zircon-type ZrSiO4, Ti_i defect | DD-RSH-CAM (remark: a lower state may be missing; less sure for a partly filled d or f shell; the carriers may be the host's own; a charge may not be stable; this method missed its lab check) | (0/2-) charge transition level above the VBM: 7.12 eV | (0/2-) charge transition level below the CBM: 0.88 eV